Simulation summary

When Au5SbS4 [P-1] is calculated with r2SCAN+rVV10, the E_form is -0.09 eV atom⁻¹.
When VTiSi4 [Amm2, orthorhombic] is calculated with DFT-r2SCAN, the E_form is -0.40 eV atom⁻¹.